{"formula": "calcium- and germanium-codoped wurtzite GaN, with 25% and 25% of cation sites occupied, respectively", "case": "stress-free, one quasi-random Ga24Ca12Ge12N48 cell", "xc": "r²SCAN", "remark": "not checked against measurements", "electromechanical coupling kt² [%]": 4.1}
{"formula": "rutile TiO₂ codoped with 1 Al_Ti and 1 F_O per 8 f.u.", "case": "lowest arrangement found, (110) film clamped to the lattice of RuO2, space group Cm, the ideal rutile cell's axes a ≤ b", "xc": "LDA", "remark": "not checked against measurements; undoped rutile TiO2 comes out much too soft; includes local shifts around the defects", "mean polar displacement of Ti along a [Å]": 0.010, "mean polar displacement of Ti along b [Å]": 0.010, "mean polar displacement of Ti along c [Å]": 0.129}
{"formula": "Cu (copper)", "sg": "Fm3̄m, No. 225", "case": "In-Pt complex formed by replacing two Cu atoms with one In and one Pt, 108-site supercell", "xc": "r²SCAN", "remark": "not checked against measurements; only an order of magnitude, with no vibrational entropy", "log10 of the equilibrium pairing constant (the pairs' concentration over the product of the lone atoms', all per host atom, in dilute solution at 100 °C)": 1.9, "log10 of the equilibrium pairing constant (the pairs' concentration over the product of the lone atoms', all per host atom, in dilute solution at 400 °C)": 1.8}
{"formula": "the gas-phase oxidative addition CoCp(CO) + HCl → CoHCpCl(CO)", "xc": "r2SCAN-D4//ωB97X-D3(BJ)", "remark": "the same calculation in ωB97M-V missed its lab check on transition metals' reaction enthalpies; a species has a lower, rearranged form", "reaction enthalpy at 298 K [kJ/mol]": -95.0}
{"formula": "isolated neutral C–Cu diatomic system", "case": "lowest electronic state found, the interaction energy over the bare nuclei's repulsion", "xc": "scalar-relativistic r2SCAN", "remark": "not checked against measurements", "screening function (0.4 Å apart)": 0.112, "screening function (0.45 Å apart)": 0.0911, "screening function (0.5 Å apart)": 0.0723, "screening function (0.6 Å apart)": 0.0448, "screening function (0.7 Å apart)": 0.0283, "screening function (0.8 Å apart)": 0.0184}
{"formula": "monoclinic (P21/c) Hf0.5Zr0.5O2 with Si on 18.8% of the cation sites", "case": "stress-free, one quasi-random Hf13Zr13Si6O64 cell", "xc": "r²SCAN", "remark": "not checked against measurements; the monoclinic phase is strongly distorted", "mean optical permittivity": 4.44}
{"formula": "gaseous TiHCl3", "case": "name: trichlorohydridotitanium", "xc": "ωB97M-V without VV10//ωB97X-D3(BJ)", "dipole moment [D]": 0.06}
{"formula": "amorphous Al₂O₃ with 7.2 OH/nm²", "case": "reaction [C2H3O2]* + MoCp2H2 → H* + [C2H3O2]MoH(C5H5)2* (MoCp2H2 = bis(cyclopentadienyl)dihydridomolybdenum) at a full inhibitor layer of acetic acid (bound by AcOH + OH* → C2H3O2* + H2O; 5.4 per nm²), 1.11 nm² cell", "xc": "r2SCAN+rVV10", "remark": "an unconfirmed saddle; one patch of a glass that a learned potential made; other bonds change too; the reference layer relaxed to a lower form; the slab has a lower form", "reacting Mo-O distance at the transition state [Å]": 3.05, "reacting H-Al distance at the transition state [Å]": 1.73, "reacting Mo-H distance at the transition state [Å]": 2.45, "reacting O-Al distance at the transition state [Å]": 3.78}